Computed values

Formula; System; Method; Remark; Result
the gas-phase abstraction Cu(P(CH3)3)Cp + O → Cu(P(CH2)(CH3)2)Cp + OH; -; ωB97X-D3(BJ); -; "d(C-H) for the reacting bond of reactant 1 1.10 Å; Mayer bond order (MBO) of the reactive C–H bond in the first reactant 0.94; Hirshfeld atomic charge on copper in reactant 1 0.28 e; Hirshfeld partial charge on C at the reaction center of the first reactant -0.17 e"
the gas-phase abstraction Al(CH3CH(CH3)O)(CH3)2 + NH2 → Al(CH3CH(CH2)O)(CH3)2 + NH3; -; ωB97X-D3(BJ); -; "d(C-H) for the reacting bond of reactant 1 1.10 Å; Mayer bond order (MBO) of the reactive C–H bond in the first reactant 0.97; Hirshfeld atomic charge on aluminum in reactant 1 0.61 e; Hirshfeld partial charge on C at the reaction center of the first reactant -0.12 e"
transition state of the gas-phase abstraction Ni(tmeda)Cl2 + F → Ni(CH3N(CH3)CH2CHN(CH3)CH3)Cl2 + HF; "doublet path; tmeda: tetramethylethylenediamine"; ωB97X-D3(BJ); spin-contaminated; "distance between the C and H atoms of the bond being broken 1.17 Å; Mayer bond order (MBO) of the C–H bond being broken 0.69; length of the forming F–H bond 1.59 Å; forming-bond F-H Mayer BO 0.14"
the gas-phase abstraction Rh(EtCp)(chd) + H → Rh(cyclo[CH2CHCHCHCHCH])(EtCp) + H2; chd: 1,3-cyclohexadiene; ωB97X-D3(BJ); -; "d(C-H) for the reacting bond of reactant 1 1.11 Å; Mayer bond order (MBO) of the reactive C–H bond in the first reactant 0.94; Hirshfeld atomic charge on rhodium in reactant 1 0.33 e; Hirshfeld partial charge on C at the reaction center of the first reactant -0.08 e"